Q: What does GGA-PBE give for Li2InAs (space group P63/mmc, hexagonal) (under an applied pressure of 2 GPa)?
A: The average DOS within approximately ±0.2 eV of the Fermi level is 0.399 states/eV per atom.